Simulation summary

compound & space group & system & functional & result \\
\hline
CaPbTi2O6 & P4mm & - & PBEsol & conduction-band effective mass 0.70 m_e \\
orthorhombic Mg7SSe6 & Imm2 & - & MACE-MPA-0 (machine-learned potential) & ΔHf -1.28 eV/atom \\
monoclinic InGaN2 & Cm & ε_biax = -1.2% in the (010) plane & GFN1-xTB (tight binding) & mean atomic volume 14.7 Å3/atom \\
orthorhombic PdAuSn8 & C222 & uniaxial strain ∥ [010]: +0.8% & PBEsol & mean atomic volume 24.2 Å3/atom \\
CdZnSb4 & F222 & - & PBE & lowest Γ-point phonon frequency excluding acoustic modes (imaginary reported as negative) 31.46 1/cm \\
HfWO5 & I4mm & - & PBE & theoretical smallest direct gap 1.512 eV \\
tetragonal FePt2Ni & P4/mmm & ε_biax = +3% in the (110) plane & PBEsol & mean atomic volume 13.7 Å3/atom \\
rhombohedral Hf3ZrC4 & R-3m & - & revTPSS & DOS within ~0.2 eV of EF 0.143 states/eV per atom \\